At the r2SCAN+rVV10 level, Y2AsO4(N3) (C2, no. 5) shows a static relative permittivity of 12. At the r²SCAN level, PtSiS (P2_13, no. 198) shows a static relative permittivity of 18. At the r²SCAN level, CaTaO3(OH) (Pc, no. 7) shows a static relative permittivity of 28. According to r²SCAN, Lu2TeS2 (R-3m, no. 166) has a static relative permittivity of 12.